{"compound": "the gas-phase dissociation GeH2(NMe2)⁺ → GeH2 + NMe2⁺", "method": "ωB97M-V//ωB97X-D3(BJ)", "remark": "not checked against measurements; a ground state's spin is unsure; the ion is taken intact, though it has a lower isomer", "dissociation energy at 0 K [eV]": 4.37}
{"compound": "ordered Hf0.5Zr0.5O2", "space_group": "Pc, No. 7", "system": "oxygen vacancy adjacent to a substitutional nitrogen impurity at the oxygen site, polar orthorhombic phase, Hf and Zr in alternate (001) planes, charge 0, spin 1/2, on the O site with 1 Hf and 2 Zr at a mean 2.11 Å and the O site with 2 Hf and 2 Zr at a mean 2.19 Å, about C1 symmetry, nucleus: Zr with 6 O at 2.10 to 2.22 Å, with the most spin", "method": "r²SCAN on HSE06 geometries", "remark": "the isotropic part is numerically unsure by about 3 MHz; the isotropic part lacks core polarization; in a test radical the isotropic part was over 25% off the all-electron value", "isotropic ⁹¹Zr HFCC [MHz]": -134}
{"compound": "unsupported (112) thin film of I41/amd anatase TiO2 with a thickness of 6 metal-atom layers", "system": "with 1 × (3 O → 2 N) substitution on each surface per 29 Å² cell", "method": "HSE06 on r²SCAN+rVV10 geometries", "remark": "not checked against measurements; the k-mesh can miss a band edge", "depth of the bulk conduction band minimum below the mean vacuum level of the two faces [eV]": 4.11}
{"compound": "bare Ru(0001) surface", "system": "reaction C6H6N* + NH3 → aniline + NH2* at a full inhibitor layer of aniline (bound by aniline → C6H6N* + ½ H2; 1.9 per nm²), A = 1.57 nm² per cell", "method": "r²SCAN+rVV10", "dTS(H–N) of the bond formed in the reaction [angstrom]": 1.21, "N–H separation at the saddle point for the bond that breaks [angstrom]": 1.39, "N–Ru separation at the saddle point for the bond that breaks [angstrom]": 2.18, "smallest of the 8 scissile carbon–ruthenium bond distances at the transition state [angstrom]": 2.14, "longest of the 8 scissile C–Ru bond lengths in the TS geometry [angstrom]": 2.76, "lower bound on ν_imag of the transition state [cm^-1]": 925}
{"compound": "bare Cu(111)", "system": "reaction Ru(dmbd)(CO)3 → Ru(dmbd)(CO)2* + CO* (Ru(dmbd)(CO)3 = tricarbonyl(2,3-dimethylbutadiene)ruthenium) at a full inhibitor layer of acetic acid (bound by AcOH → C2H3O2* + ½ H2; 6.7 per nm²), less one molecule per cell,, 1.48 nm² cell", "method": "r²SCAN+rVV10", "remark": "not checked against measurements; a higher saddle may lie on the way; a surface atom is drawn up, over an unknown barrier; an unconfirmed saddle", "TS energy relative to separated reactants [eV]": 1.87, "activation energy from the adsorbed state [eV]": 2.50}
{"compound": "amorphous Si3N4, surface groups: 4.3 NH2/nm² + 4.3 NH/nm²", "system": "Mo(CO)6 adsorbed on a full inhibitor layer of trichloro(propyl)silane (bound by Si(nPr)Cl3 + H* → SiC3H7Cl2* + HCl; 2.6 per nm²), less one molecule per cell,, A = 1.16 nm² per cell", "method": "transition-state theory on r²SCAN+rVV10", "remark": "not checked against measurements; one patch of a glass that a learned potential made; the slab has a lower form; with estimated vibrations", "Arrhenius parameter Ea of molecular desorption at 250 °C [eV]": 0.41, "log10 of the prefactor of molecular desorption in s⁻¹ at 250 °C": 16.4, "log10 of the first-order rate constant for molecular desorption in s⁻¹ at 150 °C": 11.5, "log10 of the first-order rate constant for molecular desorption in s⁻¹ at 250 °C": 12.5, "log10 of the first-order rate constant for molecular desorption in s⁻¹ at 350 °C": 13.1}
{"compound": "gaseous P(NH2)3", "system": "name: triaminophosphine", "method": "CCSD(T)//ωB97X-D3(BJ)", "remark": "not checked against measurements", "vertical IP [eV]": 8.51, "adiabatic IP [eV]": 7.60}
{"compound": "α-GeSe", "system": "substitutional aluminum impurity at the germanium site", "method": "r²SCAN+rVV10", "minimum Al–Se interatomic distance in charge state +1 [angstrom]": 2.36, "Al dopant offset from the lattice site at q = +1 [angstrom]": 0.60, "minimum Al–Se interatomic distance in charge state 0 [angstrom]": 2.44, "Al dopant offset from the lattice site at q = 0 [angstrom]": 0.18, "minimum Al–Se interatomic distance in charge state -1 [angstrom]": 2.49, "Al dopant offset from the lattice site at q = -1 [angstrom]": 0.20}
{"compound": "amorphous SiO2 with 4.1×10¹⁴ OH/cm²", "system": "H2 adsorbed on a full inhibitor layer of methanesulfonic acid (bound by MeSO3H + OH* → CH3SO3* + H2O; 3.4 per nm²), A = 1.45 nm², P = 10 Pa", "method": "transition-state theory on HSE06-D3(BJ)//r²SCAN+rVV10", "remark": "r2SCAN+rVV10 missed its lab check on layers' densities and losses; one patch of a glass that a learned potential made; the slab has a lower form", "log10 of the equilibrium fractional coverage by the intact molecule at 250 °C, ignoring reactions": -7.3}
{"compound": "amorphous In-Ga-O with In:Ga = 1:1", "system": "O atom (bonded to 1 In and 2 Ga at 1.84 to 2.43 Å), pristine, quenched model 4", "method": "r²SCAN with semicore states", "remark": "such values missed their lab check; a learned potential made the glass", "¹⁷O quadrupole coupling constant (C_Q) [MHz]": 5.17}
{"compound": "Nb3B4", "space_group": "Immm, No. 71", "method": "r²SCAN+rVV10//rev-vdW-DF2", "remark": "not checked against measurements", "heat of formation at 298 K from harmonic phonons [eV per atom]": -0.862}
{"compound": "O-covered Re(0001) (3.8 O atoms per nm² on the terrace)", "system": "etch step *ReO + *O → ReO2(g) (the Re is an adatom, and takes O from the terrace), surface area of 1.05 nm² per cell", "method": "r²SCAN+rVV10", "Re-O separation at the saddle point (bond formed in the reaction) [angstrom]": 2.81, "r‡(Re-O), shorter of two cleaved bonds [angstrom]": 2.02, "Re-O distance at the transition state, a bond that the reaction breaks, longer of two [angstrom]": 2.05, "ν_imag of the transition state (lower bound) [cm^-1]": 53}
{"compound": "bare W(100)", "system": "one impact of a neutral 25 eV He atom, incident along the normal, on a line that passes 1.87 Å from W at the top and 0.60 Å from W 1.5 Å below the top, slab at 0 K, at the moment of the greatest force on the projectile", "method": "RPBE on r²SCAN geometries", "remark": "not checked against measurements; one trajectory, not a mean", "potential energy with respect to the substrate at rest and the projectile at infinite separation [eV]": 17.98}
{"compound": "gas-phase reaction Zr(NEtMe)4 + H2O → Zr(NEtMe)3(OH) + HNEtMe", "method": "ωB97M-V//PBE0-D3(BJ)", "remark": "not checked against measurements; the reactants first form a complex; the barrier from the reactants' complex may be much higher", "enthalpy of activation, ΔH‡, at T = 298 K for a single step, with separated reactants as the zero of enthalpy [kJ/mol]": -30.3, "ΔG^‡ at 298 K, 1 bar for one step, referenced to isolated reactants [kJ/mol]": 18, "ΔG^‡ at 500 K, 1 bar for one step, referenced to isolated reactants [kJ/mol]": 51, "ΔG^‡ at 700 K, 1 bar for one step, referenced to isolated reactants [kJ/mol]": 84}
{"compound": "Al(CH3)3 adsorbed on the bare GaAs(110) surface", "system": "molecular adsorption, coverage 0.74 nm⁻²", "method": "HSE06-D3//r²SCAN+rVV10", "remark": "the same calculation in r2SCAN+rVV10 missed its lab check", "adsorption energy relative to half a TMA dimer in the gas phase [eV]": -0.90}
{"compound": "V2N", "space_group": "P-31m, No. 162", "system": "interstitial hydrogen diffusion, excluding tunneling effects, slowest principal axis of D, parallel to [001]", "method": "PBEsol + harmonic transition-state theory on rescaled r²SCAN geometries and vibrations", "remark": "not checked against measurements; reaching this path from the most stable site may cost more", "base-10 logarithm of the diffusivity D (m²/s) at 100 °C": -24.4, "base-10 logarithm of the diffusivity D (m²/s) at 400 °C": -16.1, "base-10 logarithm of the diffusivity D (m²/s) at 800 °C": -12.3, "effective activation energy of diffusivity, −kB d(ln D)/d(1/T), at 400 °C [eV]": 1.36, "log10 of the diffusion pre-exponential factor D0 (m²/s) at 400 °C": -5.9}
{"compound": "silicon (001) (clean, 2x1 reconstruction)", "system": "band of the Si-H stretch of SiH3 bonded to Si (the higher in wavenumber of 2 such; one mode per cell) at the reacting site after the step Si2H6(g) → Si2H5* + H* (at the two atoms of one dimer (bare Si and bare C)), in-plane cell area of 2.4 nm²", "method": "PBEsol", "remark": "not checked against measurements; the product may have lower forms", "infrared intensity I⊥ (per cell, field perpendicular to the surface plane) [km/mol]": 5.6}
{"compound": "gas-phase dissociative ionization e⁻ + CuCp → Cu⁺ + Cp + 2 e⁻", "method": "B2GP-PLYP-D3(BJ)//ωB97X-D3(BJ)", "remark": "not checked against measurements", "thermodynamic threshold (T = 0 K) [eV]": 10.19}
{"compound": "amorphous In-Ga-Zn oxide (In:Ga:Zn = 3:1:2)", "system": "O atom (bonded to 1 In and 2 Ga at 1.82 to 2.20 Å), defect-free, quenched sample 7", "method": "r²SCAN", "remark": "such values missed their lab check; a learned potential made the glass", "¹⁷O quadrupole coupling constant (C_Q) [MHz]": 4.95, "electric field gradient asymmetry parameter": 0.81}
{"compound": "one Y atom on suspended single-layer h-BN with a double vacancy", "method": "HSE06+rVV10 on r²SCAN+rVV10 geometries", "remark": "the same calculation in r2SCAN+rVV10 missed its lab check", "depth of the deepest binding site below the free-atom energy (positive if bound) [eV]": 8.67, "energy at the penetration transition state, referenced to the free atom [eV]": -6.58, "energy at the most stable site relative to an adatom on the pristine sheet [eV]": -8.15, "transition-state energy for passing through the sheet, relative to an adatom on the pristine sheet [eV]": -6.05}
{"compound": "bare Mo(110) surface", "system": "(cyclopentadienyl)indium adsorbed, A = 1.12 nm², P = 10 Pa", "method": "transition-state theory on rev-vdW-DF2//r²SCAN+rVV10", "remark": "this method missed its lab check on desorption; the adsorbed molecule has a nearly broken bond", "log10 of the equilibrium fractional coverage by the intact molecule at 250 °C, ignoring reactions": 0.0}
{"compound": "electron-attachment-induced cleavage of vapor-phase NbOCl2 into neutral NbCl2 and the atomic oxygen anion", "method": "r²SCAN-D4//ωB97X-D3(BJ)", "remark": "not checked against measurements", "thermodynamic threshold (T = 0 K) [eV]": 5.96}
{"compound": "interstitial W in amorphous W50Si20N30", "system": "starting positions at the largest voids, after relaxation, mean over sites", "method": "RPBE on r²SCAN geometries", "remark": "not checked against measurements; a learned potential made the glass; the glass settled further at some sites", "solution energy with bulk tungsten as the reference state [eV]": 0.61}
{"compound": "amorphous In-Zn-O with In:Zn = 2:1", "system": "O atom (bonded to 2 In and 2 Zn; 3.36 Å from the defect) at interstitial H (charge +1; as a hydroxyl; nearest metals Zn at 2.4 Å, In at 2.7 Å, In at 2.7 Å, Zn at 2.8 Å and In at 2.9 Å)", "method": "HSE06 on r²SCAN geometries", "remark": "such values missed their lab check; a learned potential made the glass; includes a lasting rearrangement of the glass", "¹⁷O quadrupole coupling constant (C_Q) [MHz]": -3.59}